Compound; Case; Theory; Remark; Atoms-in-molecules (AIM) charge on O in the ground state [e]; Final-state Bader charge of O, including the core-hole charge [e]
hydroxylated m-HfO2(-111) with terminal and bridging OH coverages of 2.3 and 2.3 nm⁻²; "surface O atom (bonded to 3 Hf, and to Hf of the adsorbate; 1.3 Å below the adsorbate-free surface's top heavy atom) beside the adsorbed product of the step O-Hf(NMe2)3* → O-HfH(NMe2)2* + MeN=CH2 (earlier: Hf(NMe2)4 binds at O-H and loses NMe2 as HNMe2), coverage = 0.76/nm2"; r²SCAN on r²SCAN+rVV10 geometries; the product may have lower forms; -1.36; -0.83
(101)-oriented α-cristobalite SiO2 with a single-silanol surface concentration of 4.9 × 10¹⁴ cm⁻²; "surface O atom (bonded to Si, and to Ta of the adsorbate; 0.3 Å below the adsorbate-free surface's top heavy atom) beside the adsorbed product of the step O-TaCl4* + AlMe3 → O-TaMeCl3* + AlMe2Cl (earlier: TaCl5 binds at O-H and loses Cl as HCl), coverage = 0.61/nm2"; r²SCAN on r²SCAN+rVV10 geometries; the product may have lower forms; -1.35; -0.81
clean α-Al2O3(0001); "surface O atom (bonded to 2 Al, and to Si of the adsorbate; 0.2 Å above the adsorbate-free surface's top heavy atom) beside intact adsorbed SiH2(NEt2)2, coverage = 0.73/nm2"; r²SCAN on r²SCAN+rVV10 geometries; partly dissociated, with a bond stretched by over 18%; -1.67; -0.97